Simulation summary

otherwise clean Si(001)-2×1, calculated in a cell of four dimers, reaction Cl* + H* → HCl(g) (recombinative desorption) at the two atoms of one dimer (Si-Cl and Si-H), 1.18 nm² simulation cell
functional: r2SCAN+rVV10
remark: this method missed its lab check on barriers; no saddle was found
activation barrier: 2.93 eV

Mo(110), with half a layer of O in threefold hollows (2×1), surface Mo atom (bonded to O and 10 Mo, and to F of the adsorbate; 1.2 Å below the adsorbate-free surface's top heavy atom; one of 2 alike) beside reacted SiF4 (split into F3Si (on O) and F (on Mo)), coverage 0.89 per nm²
functional: RPBE ΔSCF on r2SCAN+rVV10 geometries
remark: its lab check passed, but had no case like this; other products may be lower
core-level Mo 3d5/2 binding energy (from the Fermi level, calibrated to one measured line): 228.04 eV
core-level Mo 3d5/2 binding-energy shift (relative to the substrate's own line): 0.14 eV

AlCl2I adsorbed on Al-terminated γ-TiAl(110)
functional: detailed balance with unit sticking on optB88-vdW//rev-vdW-DF2
remark: the same calculation in rev-vdW-DF2 missed its lab check on binding energies; some starts fell apart, so it may be short-lived
log10 of the desorption rate constant in s⁻¹ (200 °C): -4.2
log10 of the desorption rate constant in s⁻¹ (300 °C): -0.5
log10 of the desorption rate constant in s⁻¹ (400 °C): 2.1

free-standing monolayer 1T-PtSe$_2$ with one Pt vacancy and one adsorbed Sn atom
functional: r2SCAN+rVV10
remark: this method missed its lab check; may not be converged; the atom pulls one of the sheet's from its place
energy relative to the free atom (at the transition state for passing through): -2.79 eV
energy relative to bulk Sn (at the transition state for passing through): 0.60 eV
energy relative to an adatom on the pristine sheet (at the transition state for passing through): -1.16 eV

Si$_2$N$_2$O (Cmc2$_1$, no. 36), (C$_{\mathrm{N}}$ + V$_{\mathrm{N}}$) complex, charge -1, spin 1/2, about C1 symmetry, nucleus: Si with 1 O at 1.62 Å and 3 N at 1.70 to 1.72 Å, 2.95 Å from the atom with the most spin
functional: r2SCAN on HSE06 geometries
net spin on the atom (in its Voronoi cell): 0.012 electrons

the reaction MoF5* → MoF4* + F* on Si-terminated tetragonal MoSi2(112)
functional: rev-vdW-DF2
remark: this method puts whole depositions too far uphill
reaction energy (each species adsorbed separately): -0.96 eV

HfO$_2$:Ba (Pca2₁, 3.12% cation-site substitution, 1.56% of O sites vacant for charge balance), (111) film, +2% biaxial strain, Hf$_{31}$BaO$_{63}$ SQS cell, homogeneous polarization switching via the tetragonal phase
functional: DFT-LDA
remark: not checked against measurements; the tetragonal structure is no minimum here, so the path may pass by others
switching barrier: 53.4 meV per formula unit
energy of the reversed state relative to the start, with the dopants left in place: 32.9 meV per formula unit
spontaneous polarization (half the charge switched along c): 46.2 μC/cm²

reaction Ta(CH$_3$O)* + H* → Ta* + CH$_3$OH* on Al-terminated Al$_3$Ta(110)
functional: r2SCAN+rVV10//rev-vdW-DF2
remark: the same calculation in rev-vdW-DF2 missed its lab check; only an estimate, as no saddle converged
activation barrier from the separately adsorbed reactants: 2.10 eV